{"formula": "Hg₃PaS₂Cl₆", "sg": "C2/m, No. 12", "xc": "r²SCAN+rVV10", "computed band gap with SOC [eV]": 0.00}
{"formula": "Ba7SrAu3", "sg": "Cm", "xc": "r²SCAN+rVV10", "net magnetic moment μ [μ_B/atom]": 0.05}
{"formula": "YTa₃Se₆", "sg": "P6₃22, No. 182", "xc": "r²SCAN shifted to the HSE06 gap", "n_o(589 nm)": 4.72, "refractive index along the c axis at 589 nm": 3.42}
{"formula": "KIrCl₄", "sg": "C2/c, No. 15", "xc": "r²SCAN+rVV10", "m*_DOS (electrons) [m0]": 10, "effective density of states in the conduction band at 300 K [cm^-3]": 7.9e+20, "energy separation to the next conduction band [eV]": 0.00, "effective hole mass [m0]": 15, "density of states effective mass of holes [m0]": 17, "N_V (300 K) [cm^-3]": 1.7e+21}
{"formula": "Y2RhPt", "sg": "Pmc21", "xc": "r²SCAN", "E_f [eV atom⁻¹]": -1.09}
{"formula": "FeRh₂", "sg": "Cmmm, No. 65", "xc": "r²SCAN", "maximum spin moment within an atomic sphere [Bohr magnetons]": 3.30}
{"formula": "Zr₃Ir₂CuZnAl₂", "sg": "Amm2, No. 38", "xc": "r²SCAN", "number of 4d electrons per zirconium atom in filled states": 3.1, "barycentre of the filled part of the Zr 4d band referenced to the Fermi energy [eV]": -2.68, "number of 5d electrons per iridium atom in filled states": 8.0, "barycentre of the filled part of the Ir 5d band referenced to the Fermi energy [eV]": -3.23, "number of 3d electrons per copper atom in filled states": 9.7, "barycentre of the filled part of the Cu 3d band referenced to the Fermi energy [eV]": -3.81}
{"formula": "Ba₃Sn₂P₄", "sg": "C2/c, No. 15", "xc": "r²SCAN+rVV10", "number of 5p electrons per barium atom in filled states": 6.0, "normalized first moment of the occupied Ba 5p projected density of states about the VBM [eV]": -13.32, "number of 5s electrons per tin atom in filled states": 1.3, "normalized first moment of the occupied Sn 5s projected density of states about the VBM [eV]": -8.19, "number of 5p electrons per tin atom in filled states": 2.5, "number of 3p electrons per phosphorus atom in filled states": 4.4}
{"formula": "CePaO₄", "sg": "R-3m, No. 166", "xc": "r²SCAN", "average Bader volume per Ce atom [Å^3]": 16.8, "average Bader volume per Pa atom [Å^3]": 15.1, "average Bader volume per O atom [Å^3]": 12.8}
{"formula": "C₂₈H₂₄N₆NiO₄S₄", "sg": "P-1, No. 2", "xc": "r²SCAN+rVV10", "number of 2p electrons per carbon atom in filled states": 2.5, "normalized first moment of the occupied C 2p projected density of states about the VBM [eV]": -6.33, "number of 2p electrons per oxygen atom in filled states": 4.8, "normalized first moment of the occupied O 2p projected density of states about the VBM [eV]": -6.08, "number of 3p electrons per sulfur atom in filled states": 4.3, "normalized first moment of the occupied S 3p projected density of states about the VBM [eV]": -3.63}
{"formula": "Sr₅Zn₄In", "sg": "P4/mmm, No. 123", "xc": "r²SCAN", "shortest Sr–Zn bond length [Å]": 3.36, "shortest Sr–In bond length [Å]": 3.49}
{"formula": "KTlCdSe₂", "sg": "C2/m, No. 12", "xc": "r²SCAN+rVV10", "cell volume per atom [Å3/atom]": 31.2}
{"formula": "LiCrP₂O₇", "sg": "C2, No. 5", "xc": "r²SCAN+U", "electron effective mass m_e* at 25° to [101] [m0]": 1.4, "electron effective mass along b [m0]": 2.1}
{"formula": "V2Mo", "sg": "I4/mmm", "xc": "r²SCAN", "abs. cross section per particle volume (small sphere in water, 400–700 nm) [μm²/μm³]": 10, "abs. cross section per particle volume (small sphere in water, 700–1350 nm) [μm²/μm³]": 4.0}
{"formula": "Sc₄Nb₂Ge₃C₃", "sg": "C2/c, No. 15", "xc": "r²SCAN", "number of 3d electrons per scandium atom in filled states": 1.8, "number of 4d electrons per niobium atom in filled states": 4.1, "number of 4s electrons per germanium atom in filled states": 1.5, "barycentre of the filled part of the Ge 4s band referenced to the Fermi energy [eV]": -8.48, "number of 4p electrons per germanium atom in filled states": 2.9, "barycentre of the filled part of the Ge 4p band referenced to the Fermi energy [eV]": -2.74}
{"formula": "LaMgPd₄", "sg": "F-43m, No. 216", "xc": "r²SCAN", "shear modulus [GPa]": 34.8, "tensile modulus [GPa]": 95.0, "Poisson ratio": 0.37, "ρ [g cm⁻³]": 8.75, "bulk modulus B [GPa]": 118, "A^U": 0.10}